According to DFT-PBE, TiWSi4 (space group F222) has a volume of 13.8 Å³/atom.
According to MACE-MPA-0 (machine-learned potential), BaCaLuAsO6 (space group P4/nmm) has a highest zone-centre vibration of the computed cell of 769.6 cm⁻¹ and an energy relative to the F-43m order of -13.29 meV/atom.
At the DFT (LDA) level, NbPtS2Se2 (space group P-6m2) shows a density of states within about 0.2 eV of the Fermi level of 0.665 states/eV per atom.
At the DFT-PBEsol level, BeZnO2 (space group C2/m) shows a computed smallest direct gap of 2.348 eV.